Calculated properties

Calculations on WTe3 (space group #63) with vdW-DF-cx yield a N(E) within ~0.2 eV of EF of 0.456 states/eV per atom.

Calculations on WRuCoAl9 (space group #146) with LDA yield a magnetization M of 0.09 Bohr magnetons per atom.

With PET-OMat-S (machine-learned potential), we obtain for Mn8V3CrIr4 (space group Pm-3m) a Voigt–Reuss–Hill shear modulus of 61.83 GPa, an E_Hill of 165.1 GPa, a c11 of 204.3 GPa, a c12 of 148.3 GPa, a c44 of 104.3 GPa and a Poisson's ratio (Voigt–Reuss–Hill average) of 0.335.

With SevenNet-l3i5 (machine-learned potential), we obtain for Mn2Ru5Co (space group #156) a c44 of 60.15 GPa, a Poisson's ratio (Voigt–Reuss–Hill average) of 0.322, a polycrystalline P-wave velocity of 5.709 km s⁻¹, a speed of sound (shear waves, polycrystal) of 2.923 km s⁻¹ and a Debye temperature from elastic wave velocities of 406.0 K.